DFT results

According to Meep, on r²SCAN, Ga3Sb3Sc10 (P-62m) has an extinction ratio of the wire grid at 365 nm of 21.7 dB and a transmission of the wire grid at 365 nm of 66 %.
At the Meep, on r²SCAN level, TaMnCo4 (F-43m) shows an extinction ratio of the wire grid at 365 nm of 36.3 dB and a transmission of the wire grid at 365 nm of 66 %.
At the Meep, on r²SCAN level, FeSi-type AlPt shows an extinction ratio of the wire grid at 365 nm of 32.0 dB and a transmission of the wire grid at 365 nm of 65 %.
At the Meep, on r²SCAN+U+rVV10 with the gap of HSE06 level, O8Si2V3 (P21/c) (gap: HSE06, wavelength: 365, period: 100, width: 30, height: 150) shows an extinction ratio of the wire grid at 365 nm of 0.9 dB and a transmission of the wire grid at 365 nm of 92 %.
At the Meep, on r²SCAN level, Ru3Sc3Ta (R3m) shows an extinction ratio of the wire grid at 365 nm of 39.2 dB and a transmission of the wire grid at 365 nm of 65 %.
At the Meep, on r²SCAN with the gap of HSE06 level, vysotskite (PdS) (P42/m) shows an extinction ratio of the wire grid at 365 nm of 35.9 dB and a transmission of the wire grid at 365 nm of 63 %.
According to Meep, on r²SCAN with the gap of HSE06, O3TiV (R3c) has an extinction ratio of the wire grid at 365 nm of 0.4 dB and a transmission of the wire grid at 365 nm of 89 %.
At the Meep, on r²SCAN level, anti-ThCr2Si2-type BiEr2O2 shows an extinction ratio of the wire grid at 365 nm of 10.0 dB and a transmission of the wire grid at 365 nm of 79 %.